Simulation summary

At the r2SCAN level, an O atom (bonded to 3 In and 1 Zn; 3.01 Å from the defect) at an O vacancy holding two H (charge 0; as two H on metals; the missing O was bonded to 2 In and 1 Zn; nearest metals Zn at 2.0 Å, In at 2.2 Å, In at 2.5 Å, Zn at 2.7 Å and In at 3.5 Å) in indium zinc oxide (amorphous, 5 In per 1 Zn) (remark: such values missed their lab check; a learned potential made the glass; includes a lasting rearrangement of the glass) shows a ¹⁷O quadrupole coupling constant (C_Q) of 3.77 MHz and an electric field gradient asymmetry parameter of 0.35.

According to LAK on r2SCAN geometries, an O atom (bonded to 2 In and 2 Zn; 2.70 Å from the defect) at interstitial H (charge -1; as H on metal; nearest metals Zn at 1.7 Å, Zn at 1.9 Å, In at 2.3 Å, Zn at 2.5 Å and Zn at 3.1 Å) in amorphous In-Ga-Zn oxide (In:Ga:Zn = 5:1:6) (remark: such values missed their lab check; a learned potential made the glass; usually not the lowest form at this charge; includes a lasting rearrangement of the glass) has a ¹⁷O quadrupole coupling constant (C_Q) of 5.07 MHz.

According to PBE0-D3(BJ)/SMD//B3LYP-D4, the aqueous cleavage of the Si-O bond of Si(CH3)2(OH)-OSiH3 (a cluster model of a low-k organosilicate) by HF with HCl (3 further explicit waters, etchant at 1 mol/L, its parts already together, associative path) (remark: this method missed its lab check) has a maximum Gibbs energy rise from the reactants or any minimum to a later transition state at 25 °C of 70.8 kJ mol⁻¹ and a common logarithm of the transition-state theory (TST) rate per bond per second with 1 molar pre-associated etchant at 25 °C of 0.4.

At the rev-vdW-DF2 level, an ordered monolayer of C6H6O (R-OH → RO* + ½ H2, R = phenyl) on bare Al(111) (remark: not checked against measurements; a thicker slab binds a little more weakly; a small difference, which magnifies errors) shows a differential reaction energy per molecule from 3.63 to 4.15 molecules/nm² (negative = favorable) of -1.5 eV and a differential reaction energy per molecule from 4.15 to 4.84 molecules/nm² (negative = favorable) of -1.8 eV.

According to optB86b-vdW, a heterobilayer with BN on top of polar CuBiP2Se6 (√7×√7 on 1×1, 19° twist, polar layer lattice-matched by strain, its polarization P directed toward BN, contact at its Cu-side surface) (remark: not checked against measurements; sensitive to the choice of valence shells) has a binding energy between the layers of 19.30 meV Å⁻² and a vertical distance between the nearest atomic planes of adjacent layers of 3.410 angstrom.

According to r2SCAN+rVV10, one F atom on free-standing monolayer h-BN with a 21.8° tilt grain boundary of pentagons and heptagons containing B–B bonds (TS geometry for translocation, relaxed defect not the same on both sides, one termed the upper side) (remark: bonds of the sheet break open) has a net spin magnetic moment μs of 1 μB.

At the transition-state theory with Eckart tunneling on ωB97M-V//ωB97X-D3(BJ) level, the gas-phase reaction Hf(CH3O)(OH)3 + H2O → Hf(OH)4 + CH3OH (remark: this method missed its lab check on rates; overstated, as the saddle lies below the reactants) shows a log10(k∞/cm³ molecule⁻¹ s⁻¹) at 100 °C of -13.7, a log10(k∞/cm³ molecule⁻¹ s⁻¹) at 200 °C of -13.8, a log10(k∞/cm³ molecule⁻¹ s⁻¹) at 300 °C of -13.8 and a log10(k∞/cm³ molecule⁻¹ s⁻¹) at 400 °C of -13.8.

At the RPBE//rev-vdW-DF2 level, the loss of one ligand from Hf(N(CH3)2)3* to form Hf(N(CH3)2)2* and N(CH3)2* on hafnium/nitrogen-terminated HfN(100) (remark: this method puts whole depositions too far uphill) shows a reaction energy relative to isolated adsorbed species, without coadsorbate interactions of 0.14 eV.